Computed values

| compound | system | theory | remark | germanium 3d5/2 core-electron binding energy shift (ΔCEBE) from Ge bonded to 4 H in gaseous GeH₄, after addition of the work function of the surface without adsorbate [eV] |
|---|---|---|---|---|
| clean NiSi(010) surface (indexed in Pnma with b as the shortest axis) | Ge atom (in GeH3; bonded to 3 H, and to Si and 2 Ni of the surface) of reacted GeH4 (split into GeH3 (on Ni and Si) and H (on Si)), adsorbed at an areal density of 0.89/nm² | RPBE ΔSCF on r2SCAN+rVV10 geometries | not checked against measurements; the thin slab distorts; the surface is metastable, as it has a lower form; a 3p hole stands in for the 3d one; other products may be lower | -2.47 |
| (2×2) phase of fcc-site O on Ir(111) at 1/4 ML coverage | Ge atom (in GeH2; bonded to 2 H, and to 2 Ir of the surface) of reacted GeH4 (split into GeH2 (on Ir) and 2 × H (on Ir)), adsorbed at an areal density of 0.98/nm² | RPBE ΔSCF on r2SCAN+rVV10 geometries | not checked against measurements; a 3p hole stands in for the 3d one; other products may be lower | -2.23 |